Simulation summary

r²SCAN+U gives orthorhombic CuFeCrO3 [Cmcm] a mean atomic volume of 9.9 Å^3/atom.
HSE06 hybrid DFT predicts that cubic Mn2Sc2O7 [Fd-3m] has a net magnetization of 0.55 μB per atom.